At the RPBE at r2SCAN's lattice level, the O–O complex (O_F–O_F) in calcium difluoride (CaF2) (No. 225) (charge +1, D2h symmetry, local vibrational mode: the 2nd highest of 2) (remark: may lie within the host's longitudinal optical band) shows a harmonic vibrational wavenumber of 454 cm⁻¹.

According to HSE06, Mn in an interstitial position in rocksalt lead monoselenide (No. 225) (remark: this charge state isn't settled) has a nearest-neighbour Mn–Se distance, charge state +2 of 2.56 Å.

According to RPBE on r2SCAN+rVV10 geometries, a shorted capacitor of wurtzite Al0.67Sc0.33N (0001) on Pt(111) and under Hf-ended HfN(111) (8 cation planes thick, ordered alloy with zigzag chains of the rarer cation, fcc Pt and rock-salt HfN strained to fit the film, abrupt single-domain model) (remark: not checked against measurements; a band edge may be pinned at the Fermi level; such voltages were far off in lab checks, mostly with the wrong sign) has a V_built-in (top-electrode minus bottom-electrode electron barrier, zero electric displacement) of -1.22 V.

According to r2SCAN, Ti on Al's site in rhombohedral LaAlO3 (R-3c) (in its lowest form at each charge) (remark: rough, as the host's stress is far from linear; the supercell may bias an open shell's anisotropy; not checked against measurements) has a slope of the defect formation energy versus biaxial strain in the (001) plane (tensile positive) for charge state 0 of -225 meV/%, a strain derivative of the defect formation energy for uniaxial stress along [100] (tensile strain positive), charge state 0, minimum over defect orientations of -55 meV/% and a strain sensitivity of the defect formation energy under [100] uniaxial tensile stress, signed maximum over orientations (q = 0) of -46 meV/%.

According to ωB97X-D3(BJ), the transition state of the gas-phase ligand exchange Ir(Me-amd)(CO)2 + SiH3N(CH3)2 → Ir(N(CH3)2)(CO)2 + SiH3N(C(CH3)(NCH3))(CH3) (singlet path, step 1 of 2; Me-amd: N,N'-dimethylacetamidinate) has an Ir-N bond length (bond that breaks during the reaction) of 2.10 Å, a Mayer bond order for the iridium–nitrogen bond that undergoes cleavage in the reaction of 0.66, a Si-N bond length (bond that breaks during the reaction) of 1.78 Å, a Mayer bond order for the silicon–nitrogen bond that undergoes cleavage in the reaction of 0.91, a r(Ir–N) for the bond made in the reaction of 2.35 Å and a Mayer bond index of the Ir-N bond that the reaction creates of 0.20.

At the RPBE level, elemental ruthenium (Ru) (No. 225) (under negative hydrostatic pressure) (remark: not checked against measurements; in r2SCAN an instability sets in before the peak) shows a theoretical strength in hydrostatic tension at the first true-stress peak of 41.8 GPa and a mean linear engineering strain corresponding to the ideal strength of 14 %.

At the LC-ωPBE-D3(BJ)/SMD//B3LYP-D4 with no outer waters level, the aqueous conversion of [Hg(CH2N5)(OH)(H2O)] (T-shaped, singlet, ligand bound by 1 ring N) to [Hg(CH2N5)(OH)] (linear, singlet, ligand bound by 1 ring N) (balanced by liquid water; ligand, in any protonation state: 5-aminotetrazolate) (remark: not checked against measurements) shows a change in standard Gibbs free energy at 25 °C of -8.3 kJ mol⁻¹.

At the harmonic transition-state theory on optB88-vdW//rev-vdW-DF2 level, the reaction Ir(cyclo[CCHCHCHCH])(C2H4)2* → Ir(C2H4)2* + cyclo[CCHCHCHCH]* on Ir(100) (remark: the same calculation in rev-vdW-DF2 missed its lab check on barriers; a bond is so stretched that an adsorbate may be little more than its pieces) shows a log10 of the reverse rate constant in s⁻¹ at 300 °C, per site at unit coverages of 7.3.

According to PBEsol on HSE06 geometries, Cu on Zn's site next to a vacancy of O in wurtzite ZnO (P63mc) (charge 0, spin 1/2, about Cs symmetry, nucleus: Cu with 3 O at 1.91 to 1.95 Å, part of the defect and with the most spin) (remark: transition-metal guests' couplings missed their lab check; this charge is never the stable one; not a gapped ground state in this method; the orbital term is left out, and may be large) has a ⁶³Cu anisotropic hyperfine constant b (A∥ = a + 2b) of -102 MHz.

At the r2SCAN level, Ti-substituted 3C-SiC (F-43m) at a doping level of 1.5×10²¹ atoms/cm³ (3.12% of Si lattice positions) (periodic neutral impurities, r2SCAN lattice of the undoped host, spin-orbit coupling neglected) (remark: the same calculation in HSE06 missed its lab check) shows a calculated E_g(doped) − E_g(undoped), taken between host-like band edges of 0.110 eV.

At the r2SCAN level, the Cd–Si complex (Cd_Ga–Si_Ga) in hexagonal gallium mononitride (charge 0, C1 symmetry, local vibrational mode: the 8th highest of 10 found about its light atoms, in a phonon gap) (remark: its lab check passed, but had no case like this; the defect has a further local mode, which wasn't calculated) shows a harmonic vibrational wavenumber of 407 cm⁻¹ and a harmonic wavenumber for ²⁸Si → ³⁰Si isotopic substitution at the Si atom of the defect of 401 cm⁻¹.

At the PBEsol on r2SCAN+rVV10 geometries level, a shorted capacitor of polar (Pca21) ZrO2 (001) on Ti-ended TiN(111) and under Mo(110) (8 cation planes thick, rock-salt TiN and bcc Mo strained to fit the film, abrupt single-domain model, polarization counted from cubic fluorite, at the top electrode) (remark: the same calculation in r2SCAN+rVV10 missed its lab check; a band edge is near the Fermi level in r2SCAN+rVV10, so carriers may spill into the film; electrons in the film probably pin an interface's barrier; includes any change in the interface's bonding) shows a change in electron barrier height on polarisation reversal (pointing away from the electrode minus towards it) of -0.17 eV.

At the r2SCAN+rVV10 level, the reaction O-Zr(C5H5)(NMe2)(OH)* + H2O → O-Zr(C5H5)(OH)2* + HNMe2 (co-reactant's ligand exchange; following O-H* + ZrCp(NMe2)3 → O-Zr(C5H5)(NMe2)2* + HNMe2 and then O-Zr(C5H5)(NMe2)2* + H2O → O-Zr(C5H5)(NMe2)(OH)* + HNMe2; the grafted Zr is bonded to one O of the surface) on α-cristobalite SiO2(101) at a hydroxyl coverage of 4.9 nm⁻² (one OH per silanol Si) (slab area 1.63 nm² per cell) shows a slab HOMO energy vs. vacuum before reaction of -5.43 eV, a vacuum-aligned lowest empty level of the slab before the surface reaction of -1.33 eV, an energy of the slab's highest occupied state with respect to vacuum after reaction and desorption of any gaseous byproduct of -6.55 eV and a lowest unoccupied orbital energy of the slab on the vacuum scale after the step, once any gaseous product has left of -1.64 eV.

According to RPBE on r2SCAN geometries, an added Ga atom in a-Ti47N33O20 (initially placed in the largest voids and relaxed, averaged over sites) (remark: the same calculation in r2SCAN missed its lab check; a learned potential made the glass; the glass settled further at some sites; some hops end in hardly any well; single hops understate the barrier to diffusion) has a smallest single-jump activation barrier of 0.90 eV and a dissolution energy at the saddle point of the lowest-barrier hop, relative to bulk Ga of 2.61 eV.

According to r2SCAN, metallic rhodium (Rh) (No. 225) (compression ∥ [110], all other σ_ij = 0) (remark: past the first instability in r2SCAN) has a shortest Rh-Rh distance among the unstrained crystal's neighbours, at the first peak of stress of 2.22 Å and a largest Rh-Rh interatomic distance at the first peak in stress, among neighbors in the unstrained structure of 2.81 Å.

At the rev-vdW-DF2 level, an ordered monolayer of the alcohol C10H5F17O (R-OH → RO* + H*, R = 1H,1H,2H,2H-perfluorodecyl, H* on a surface anion) on adsorbate-free rutile-type TiO2(110) (2.09 × 10¹⁴ molecules/cm², 2 per cell) (remark: this kind of calculation missed its lab check; sensitive to the slab's thickness; such tilts were far too large) shows a mean chain tilt from the substrate normal of 60 deg.